Calculated properties

Nb2Pd2LiAg in Amm2, in the Zr2Pd2LiAg lattice by PBEsol (remark: without LO-TO splitting) → highest-frequency Γ mode without LO–TO splitting 412 1/cm
Cs3AuBr2 in I4/mmm by N12 (remark: without LO-TO splitting) → highest-frequency Γ mode without LO–TO splitting 71 1/cm
Ba2LaRuO6 in P-1, (100) biaxial strain, ε = -0.5% by MACE-MPA-0+D3(BJ) (machine-learned potential) (remark: not the ground state; without LO-TO splitting) → highest-frequency Γ mode without LO–TO splitting 721 1/cm
Al2B4N5Sb in R3 by r2SCAN (remark: without LO-TO splitting) → highest-frequency Γ mode without LO–TO splitting 1134 1/cm